Simulation summary

Q: What does optB88-vdW//rev-vdW-DF2 give for bond scission SiH<sub>3</sub>CH<sub>3</sub>* → CH<sub>3</sub>* + SiH<sub>3</sub>* on Si-terminated MnP-structure RhSi(011) (b < a < c) bearing 12.6 Si per nm² (1.58 nm² surface supercell) (remark: the same calculation in rev-vdW-DF2 missed its lab check on clean surfaces' barriers; the search may have missed a lower arrangement of the layer; it binds differently on the clean surface)?
A: The E<sub>TS</sub>(covered) − E<sub>TS</sub>(clean), both relative to the gas phase is -0.15 eV.